DFT results

Formula & Space group & System & Functional & Remark & Result \\
\hline
an adatom of Hf on free-standing monolayer 2H-MoTe2 & - & - & DFT-HSE06 & the same atoms are lower as another defect; the spin is unsure; may be a broken-symmetry spin state; such sites, shapes and spins missed their lab check & net magnetic moment from spin at q = -1 5 μB \\
S–Mo pair (neutral atoms, isolated) & - & zero of energy at infinitely separated atoms, lowest electronic state obtained & scalar-relativistic LDA & not checked against measurements & interaction potential at an internuclear distance of 1.1 Å 65.47 eV; interaction potential at an internuclear distance of 1.2 Å 40.76 eV; interaction potential at an internuclear distance of 1.3 Å 24.21 eV; interaction potential at an internuclear distance of 1.4 Å 12.96 eV; interaction potential at an internuclear distance of 1.5 Å 5.678 eV; interaction potential at an internuclear distance of 1.6 Å 1.013 eV \\
reaction HI* → H* + I* on Al/Ni-terminated NiAl(110) precovered with 4.3 I per nm² & - & periodic surface cell of 0.94 square nanometres & optB88-vdW//rev-vdW-DF2 & the same calculation in rev-vdW-DF2 missed its lab check on clean surfaces' barriers; any barrier to entering the layer is left out; the top lies below the separated reactants or products & energy of the activated complex relative to the reactant in the gas phase -0.34 eV \\
solution-phase reaction CH$_3$COOH + SiF$_2$(OH)(OSiH$_3$) → SiF$_2$(OH)(OC(O)(CH$_3$)) + SiH$_3$(OH) (solvent: water) & - & undissociated solutes at 1 mol L⁻¹ in pure water, no explicit solvent molecules & PBE0-D3(BJ)/SMD//B3LYP-D4 & checked against only a few measurements & Gibbs free energy of reaction at 25 °C 36.5 kJ/mol \\
gas-phase oxidative addition RhCp + Si2H6 → Rh(SiH3)2Cp & - & - & ωB97M-V//ωB97X-D3(BJ) & - & Eckart tunneling coefficient at the highest-lying TS of the triplet channel at 100 °C 1; Eckart tunneling coefficient at the highest-lying TS of the triplet channel at 200 °C 1; Eckart tunneling coefficient at the highest-lying TS of the triplet channel at 300 °C 1; Eckart tunneling coefficient at the highest-lying TS of the triplet channel at 400 °C 1 \\
rock salt AlN with Ge on 18.8% of the cation sites and compensating vacancies on 6.25% of the cation sites & - & stress-free, one quasi-random Al36Ge9N48 cell & HSE06 on r2SCAN+rVV10 geometries & this method missed its lab check & calculated E$_{gap}$ (counting any defect levels) 3.8 eV \\
LaIrIn$_2$ & No. 63 & structure optimized with r2SCAN, axes chosen so that b > c > a & DFT-PBEsol & - & ballistic conductance per unit area across the (001) plane 0.433 ×10¹⁵ S/m²; ballistic conductance per unit area across the (100) plane 0.392 ×10¹⁵ S/m²; ballistic conductance per unit area across the (010) plane 0.371 ×10¹⁵ S/m²; ballistic conductance per unit area across the (110) plane 0.398 ×10¹⁵ S/m²; ballistic conductance per unit area across the (101) plane 0.411 ×10¹⁵ S/m²; ballistic conductance per unit area across the (011) plane 0.436 ×10¹⁵ S/m² \\
rutile-structured TiO$_2$ with 2 aluminum substituted for titanium and 1 missing oxygen atom per 16 formula units & - & lowest arrangement found, (100) film at -1% biaxial strain, space group Cm, the ideal rutile cell's axes & DFT (LDA) & not checked against measurements; the rutile cell can't hold a distortion that may lower it & lattice parameter a 4.594 Å; length of lattice vector b 4.491 Å; c-axis length 2.883 Å; cell volume per formula unit 29.74 Å³; largest cell-angle deviation Δθ$_{max}$ from 90° 1.1 degrees \\
Sn-doped polar orthorhombic HfO$_2$ (Pca2₁) with Sn on 3.12% of cation sites & - & stress-free, Hf$_{31}$SnO$_{64}$ SQS supercell, one configuration & DFT-PBEsol & not checked against measurements & lattice parameter a 5.231 Å; unit-cell dimension along the b axis 5.017 Å; unit-cell parameter c 5.044 Å \\
gaseous FeCp(OH)⁻ & - & quartet, anion of: (cyclopentadienyl)(hydroxo)iron & ωB97X-D3(BJ) & - & minimum center–ligand bond length r(Fe–C) 2.278 Å; maximum Fe–C distance (central atom to ligand) 2.523 Å; interatomic distance d(Fe-O) 1.880 Å; Cp(centroid)–Fe–O angle 171 degrees \\
RhF$_2$* + H* → RhF* + HF* step on the (110) surface of RhAl with mixed Al/Rh termination & - & - & harmonic transition-state theory on optB88-vdW//rev-vdW-DF2 & the same calculation in rev-vdW-DF2 missed its lab check on barriers; only an estimate, as no saddle converged; further bonds break past the saddle & log10(k$_f$/s⁻¹) at 200 °C, per site at unit coverages -1.1; log10(k$_f$/s⁻¹) at 300 °C, per site at unit coverages 1.6; log10(k$_f$/s⁻¹) at 400 °C, per site at unit coverages 3.5; base-10 logarithm of the per-site reverse rate constant in s⁻¹ at 300 °C and unit coverages 11.1 \\
beta-Si$_3$N$_4$ & - & defect pair of H in an interstitial position and Si-site Ge (H$_\text{i}$–Ge$_\text{Si}$), charge -1, atom: Ge with 3 N at 1.96 to 2.03 Å, part of the defect & PBEsol ΔSCF on r2SCAN geometries & such values missed their lab check & Ge 2p BE shift referenced to the germanium-on-silicon defect with charge 0 -2.01 eV \\
theta-Al2O3 & C2/m & vacancy of Al next to a vacancy of O, charge 0, spin 1/2, on the Al site with 4 O at a mean 1.77 Å and the O site with 3 Al at a mean 1.83 Å, about Cs symmetry, nucleus: Al with 4 O at 1.73 to 1.80 Å, 3.37 Å from the atom with the most spin, mean of 2 alike & DFT-HSE06 & the isotropic part lacks core polarization & isotropic hyperfine parameter a for ²⁷Al -0.51 MHz; ²⁷Al anisotropic hyperfine constant b (A∥ = a + 2b) 0.48 MHz \\
monoclinic (P21/c) HfO2 with Al on 6.25% of the cation sites and Nb on 6.25% of the cation sites & - & stress-free, one quasi-random Hf28Al2Nb2O64 cell & DFT-PBEsol & not checked against measurements & total energy relative to the ferroelectric orthorhombic phase (Pca21) -60.2 meV per formula unit \\
the reaction Co(CH2CHCH2)* → Co(CH2CHCH)* + H* on Co/Si-terminated CoSi(100) precovered with 15.4 Si per nm² & - & 1.17 nm² cell & RPBE//rev-vdW-DF2 & the surface itself rearranges; the barrier may be too low, as DFT didn't follow the whole path & TS energy shift, covered minus clean surface, gas-referenced -0.45 eV \\
cleavage of the Hf–O bond of the hafnium silicate cluster model Hf(OH)$_3$-OSi(OH)$_3$ by OH⁻ in water & - & 3 more waters included explicitly, 1 mol dm⁻³ etchant, proceeds by hydrolysis & r2SCAN-D4/SMD//B3LYP-D4 & this method missed its lab check; the metal has fewer neighbors than in many solids, so may react far more easily than its film; the metal may hold too few waters; ωB97M-V's barriers on metals are below measured ones; forms with a further bridge, which can be much lower, were left out & activation free energy at 25 °C (largest rise from the reactants or any earlier minimum) 46.7 kJ/mol; log10 of the reaction rate per bond in 1/s from the Eyring equation at 25 °C with 1 M etchant 4.6 \\
Pca2₁ HfO$_2$ with 3.12% Ba on cation sites, compensated by vacancies on 1.56% of O sites & - & Hf$_{31}$BaO$_{63}$ SQS supercell, one configuration, matched to the polar phase's (111) plane at -1% biaxial strain, own lowest-energy orientation & HSE06 on r2SCAN+rVV10 geometries & not checked against measurements & calculated E$_{gap}$ (counting any defect levels) 5.6 eV \\
LiF (100) surface & - & reaction Li* + F* + Si(CH3)3(OCH3)(g) → Li(OCH3)* + SiF(CH3)3(g) at a top Li atom (originally bonded to 5 F), in-plane supercell area: 1.18 nm2 & RPBE//r2SCAN+rVV10 & not checked against measurements & ΔE$_{rxn}$ for the ligand-uptake step 0.65 eV \\
W(110) (clean surface) & - & reaction Zr(NMe2)4 → C8H23N4Zr* + H* (by C-H scission; Zr(NMe2)4 = tetrakis(dimethylamido)zirconium) at a full inhibitor layer of aniline (bound by aniline → C6H6N* + ½ H2; 2.0 per nm²), 1.48 nm² periodic slab model & r2SCAN+rVV10 & not checked against measurements; its electronic state is in doubt & transition-state energy relative to the adsorbed state 0.51 eV \\
gas-phase reaction V(O)Me3 → V(O)Me2 + Me & - & - & ωB97M(2)//PBE0-D3(BJ) & - & bond-breaking enthalpy at 298 K 260.2 kJ/mol \\
bare Ir(111) slab & - & C atom (in C4O4W; bonded to O and W; one of 3 alike) of reacted W(CO)6 (split into C4O4W (on Ir) and 2 × CO (on Ir)), at a coverage of 0.98/nm² & r2SCAN on r2SCAN+rVV10 geometries & other products may be lower & Bader atomic charge q(C) in the electronic ground state 0.83 e; final-state partial charge on C from Bader analysis, including the charge of the core hole 0.16 e; adsorbate Bader electron gain in the core-hole state (overstates charge transfer) 0.94; range (max − min) of C 1s shifts over like atoms in the initial-state approximation 0.17 eV \\
gas-phase dissociation Mo(allyl)3⁺ → Mo(allyl)2⁺ + allyl & - & - & ωB97M-V//ωB97X-D3(BJ) & not checked against measurements; a ground state's spin is unsure & fragmentation energy at 0 K 2.48 eV \\
bare RuAl(110) & - & surface Ru atom (bonded to 6 Al and 4 Ru, and to I of the adsorbate; level with the adsorbate-free surface's top heavy atom; one of 4 alike) beside intact adsorbed TiI4, coverage 1.00 per nm² & r2SCAN ΔSCF on r2SCAN+rVV10 geometries & its lab check passed, but had no case like this; partly dissociated, with a bond stretched by over 18%; its calibration, in a metal, may not carry over; at best metastable, as a reacted form is lower & E$_B$(Ru 3d5/2) (E$_F$ = 0, calibrated to one experimental line) 278.69 eV \\
otherwise bare Si$_{0.75}$Ge$_{0.25}$(001)-2×1 surface, biaxially strained by −1.0% to match the in-plane lattice of Si & - & reaction Cl* + H* → HCl(g) (recombinative desorption) at neighbouring atoms of two dimers in one row (Si-Cl and Si-H), 2.36 nm² simulation cell & r2SCAN+rVV10 & one random arrangement of the alloy; the saddle may be that of another motion & d(Cl–H) at the TS (bond formed) 1.29 Å; TS bond length of the Si–H bond that is cleaved 3.62 Å; TS bond length of the Si–Cl bond that is cleaved 2.70 Å; lower bound on the TS imaginary frequency 238 cm^-1 \\